Compound, Case, Method, Remark, "Binding energy of occupied level 24 (counted from the highest, with levels of like energy grouped) [eV]"
gaseous Si(OMe)3(OAc), name: (acetato)trimethoxysilane, G0W0@ωB97X-D3(BJ)//ωB97X-D3(BJ), not checked against measurements, 33.6